Computed values

compound  system  functional  remark  result
interstitial F in amorphous In-Ga-Zn-O with an In:Ga:Zn atomic ratio of 3:1:1  Fermi level at the conduction band edge, relative to ½F₂  DFT (r2SCAN)  a learned potential made the glass; not checked against measurements  standard deviation of the formation energy over sites, charge state -1 0.26 eV
interstitial Cl in amorphous In-Zn oxide (In:Zn = 1:5)  Fermi level at the conduction band minimum, against ½Cl2  hybrid DFT (HSE06)  a learned potential made the glass; not checked against measurements  standard deviation of the formation energy over sites, charge state -1 0.34 eV
interstitial H in amorphous In-Ga-Zn oxide (In:Ga:Zn = 1:4:1)  Fermi level at the conduction band minimum, against ½H2  HSE06 (relaxed in HSE06)  a learned potential made the glass; not checked against measurements; some of its traps are shallow in r2SCAN, and may ionise in a larger cell  standard deviation of the formation energy over sites, charge state -1 0.33 eV
interstitial H in amorphous In-Ga-Zn oxide (In:Ga:Zn = 4:1:1)  Fermi level at the conduction band minimum, against ½H2  hybrid DFT (HSE06)  a learned potential made the glass; not checked against measurements  standard deviation of the formation energy over sites, charge state +1 0.18 eV; standard deviation of the formation energy over sites in charge state -1 (only hydride configurations counted for charge -1) 0.29 eV
interstitial Cl in amorphous In-Ga-Zn oxide (In:Ga:Zn = 1:3:2)  Fermi level at the conduction band minimum, against ½Cl2  HSE06 (relaxed in HSE06)  a learned potential made the glass; not checked against measurements  standard deviation of the formation energy over sites, charge state -1 0.36 eV
interstitial H in amorphous In-Ga-Zn-O with an In:Ga:Zn atomic ratio of 3:1:2  Fermi level at the conduction band edge, relative to ½H₂  HISS  a learned potential made the glass; not checked against measurements  standard deviation of the formation energy over sites, charge state +1 0.23 eV; standard deviation of the formation energy over sites in charge state -1 (only hydride configurations counted for charge -1) 0.35 eV
oxygen vacancy in amorphous In–Ga–Zn–O (In:Ga:Zn = 2:1:1)  Fermi level at the conduction band edge, relative to ½O₂  HISS  a learned potential made the glass; not checked against measurements; some of its traps are shallow in r2SCAN, and may ionise in a larger cell  standard deviation of the formation energy over sites, charge state 0 0.43 eV
chlorine substituting for oxygen in amorphous indium gallium zinc oxide (In:Ga:Zn = 2:3:1)  EF at the CBM, chemical potentials referenced to ½Cl₂ and ½O₂  HISS  a learned potential made the glass; not checked against measurements  standard deviation of the formation energy over sites, charge state +1 0.41 eV